We ran transition-state theory on r2SCAN+rVV10 on the reaction Si-O + HF → Si-F + H-O of one molecule with one Si-O bond in MgSiO3 with an amorphous structure (at a representative 1.61 Å Si–O bond, with the attacked Si coordinated by 4 O, and the leaving O by 2 Si and 1 Mg at 126° and 130° to that bond) (remark: not checked against measurements; a learned potential made the glass; other bonds change too; includes the molecule's move from another atom, where it may react more easily; the attacked bond doesn't fully break; a higher saddle may lie on the way; no tunnelling or back reaction) and found that its log10 of the prefactor in s⁻¹ (including the zero-point term, 25 °C) is 12.3, its log10 of the prefactor in s⁻¹ (including the zero-point term, 400 °C) is 12.9 and its log10 of the prefactor in s⁻¹ (including the zero-point term, 900 °C) is 13.1. We ran r2SCAN+rVV10 on a surface Zr atom (bonded to 6 O and H; 0.8 Å below the adsorbate-free surface's top heavy atom; one of 2 alike) beside reacted trisilylamine (split into SiH3 (on O) and H6NSi2 (on Zr)) on bare monoclinic ZrO2(-111) (coverage 0.75 per nm²) (remark: other products may be lower) and found that its shortest bond length Zr-O is 1.97 Å, its longest bond length Zr-O is 2.33 Å and its bond length Zr-H is 2.27 Å. When an adlayer of Al(CH3) on Mo(111) (1.2 nm² cell) is calculated with RPBE//rev-vdW-DF2 (remark: not checked against measurements), the mean formation energy per adsorbate (0.8 per nm², against Al(s), CH4(g) and H2(g)) is -0.68 eV, the mean formation energy per adsorbate (2.5 per nm², against Al(s), CH4(g) and H2(g)) is -0.74 eV, the mean formation energy per adsorbate (4.2 per nm², against Al(s), CH4(g) and H2(g)) is -0.67 eV, the mean formation energy per adsorbate (5.8 per nm², against Al(s), CH4(g) and H2(g)) is -0.53 eV, the mean formation energy per adsorbate (6.7 per nm², against Al(s), CH4(g) and H2(g)) is -0.54 eV and the mean formation energy per adsorbate (8.3 per nm², against Al(s), CH4(g) and H2(g)) is -0.33 eV. We ran RPBE//rev-vdW-DF2 on an adlayer of iPr-amd on Co/Si-terminated CoSi2(110) (1.62 nm² cell, iPr-amd: N,N'-diisopropylacetamidinate) (remark: not checked against measurements; a forced packing, past saturation) and found that its mean formation energy per adsorbate (2.5 per nm², against CH4(g), NH3(g) and H2(g)) is 10.73 eV. When an O atom (bonded to 2 In and 1 Ga; 3.18 Å from the defect) at interstitial H (charge +1; as a hydroxyl; nearest metals Zn at 2.5 Å, In at 2.7 Å, Ga at 2.8 Å, Ga at 3.0 Å and In at 3.1 Å) in amorphous phase of In-Ga-Zn-O with 3:1:2 cation stoichiometry is calculated with LAK on r2SCAN geometries (remark: such values missed their lab check; a learned potential made the glass; the structure isn't a minimum in HSE06), the quadrupole coupling C_Q of ¹⁷O is 5.45 MHz. We ran CCSD(T)//PBE0-D3(BJ) on the gas-phase reaction YCl3(OH2) → YCl3 + H2O (remark: not checked against measurements) and found that its bond dissociation enthalpy at 298 K is 116.2 kJ/mol. We ran PBE0-D3(BJ)/SMD//B3LYP-D4 on OH⁻-induced splitting of Si(CH3)(OH)2-NHSiH3 (SiCN model cluster) at its Si–N bond under aqueous conditions (microsolvated by 3 extra waters, 1 mol/L etchant, associative route) (remark: this method missed its lab check; the change with temperature is unreliable; ωB97M-V's Si-N barriers are far below those from measured etch rates) and found that its log10 of the Eyring rate per bond in s⁻¹ (80 °C, 1 mol/L of etchant) is 1.0. When the reaction IrHCl2(g) + e⁻ → IrHCl(g) + Cl⁻(g) is calculated with ωB97M-V//ωB97X-D3(BJ) (remark: not checked against measurements), the thermochemical threshold energy at 0 K is 0.12 eV. When an O atom (neighbours Ga at 1.89 Å (which has 4 O), Ga at 1.95 Å (4 O), Ga at 2.00 Å (5 O); 2.4 Å from the defect) at an O vacancy holding two H (charge +1; as H2; the missing O was bonded to 3 Ga; nearest metals Ga at 1.8 Å, Ga at 2.2 Å, Ga at 2.3 Å, Ga at 3.3 Å and In at 3.4 Å) in amorphous ternary oxide containing indium and gallium in a mole ratio of 1 to 1 is calculated with LAK on r2SCAN geometries (remark: a learned potential made the glass; it may ionize in a larger cell; this form is never the stable one in HSE06), the net s spin on the atom (in its PAW sphere) is 0.006 electrons and the net p spin on the atom (in its PAW sphere) is 0.032 electrons. When an O atom (bonded to 1 In and 2 Ga at 1.83 to 2.04 Å) in reduced-density amorphous InGaZnO4 (ρ = 4.75 g cm⁻³) (defect-free quenched configuration #6) is calculated with LAK on r2SCAN geometries (remark: such values missed their lab check; a learned potential made the glass), the quadrupole coupling C_Q of ¹⁷O is 5.15 MHz. When N on O's site in amorphous In-Ga-Zn oxide (In:Ga:Zn = 5:1:6) (at an O site originally bonded to Zn at 1.99 Å, In at 2.05 Å, Zn at 2.12 Å, In at 2.31 Å) is calculated with HSE06 (remark: a learned potential made the glass; not checked against measurements, and a related check on crystals missed; the RPA puts such levels lower in energy; one site in one model), the transition level below conduction band (+1/-1) is 0.58 eV. We ran r2SCAN+rVV10 on a 2-atom Co cluster on monolayer 1T-HfS2 (lowest form found, unreacted with the surface) (remark: this method missed its lab check; rests on an intact structure that is metastable against reacting with the surface) and found that its binding energy per atom against isolated adatoms (positive if bound) is -0.22 eV, its energy to detach one atom as an isolated adatom is -0.44 eV and its binding energy per atom against free atoms (positive if bound) is 3.32 eV. When the reaction [C2H3O2]* + Mo(CO)6 → [C2H3O2]Mo(CO)5* + CO at a full inhibitor layer of acetic acid (bound by AcOH → C2H3O2* + ½ H2; 7.4 per nm²), less one molecule per cell, on clean (110) facet of W (1.48 nm² surface unit cell, gas-phase pressure of 10 Pa) is calculated with transition-state theory on r2SCAN+rVV10 (remark: not checked against measurements; a lower path may exist; with estimated vibrations), the log10 of the net rate per site in s⁻¹, ignoring competing reactions (150 °C) is -22.5, the log10 of the net rate per site in s⁻¹, ignoring competing reactions (250 °C) is -18.7 and the log10 of the net rate per site in s⁻¹, ignoring competing reactions (350 °C) is -16.1. We ran r2SCAN on r2SCAN+rVV10 geometries on a surface Mg atom (bonded to 5 O, and to O of the adsorbate; level with the adsorbate-free surface's top heavy atom) beside intact adsorbed H2O on MgO(100) (clean surface) (adsorption density 0.71 nm⁻²) and found that its Bader charge of Mg (ground state) is 1.68 e and its Bader charge of Mg (with the core hole, counting its charge) is 2.29 e. When Al0.75Sc0.25N:B (8.33 cat%), layered hexagonal structure with the layers fixed flat (in-plane lattice fixed to that of wurtzite (0001) at +2% biaxial strain, one Al32Sc12B4N48 special quasirandom structure) is calculated with r2SCAN+rVV10, the effective coordination number of N is 3.4 and the mean bond length of N is 1.858 Å. We ran RPBE//rev-vdW-DF2 on CH3 adsorbed on Al/Ir-terminated IrAl(110) (remark: the same calculation in rev-vdW-DF2 missed its lab check on binding energies) and found that its harmonic free energy of adsorption at 10 Pa (200 °C) is -0.39 eV, its harmonic free energy of adsorption at 10 Pa (300 °C) is -0.17 eV and its harmonic free energy of adsorption at 10 Pa (400 °C) is 0.05 eV.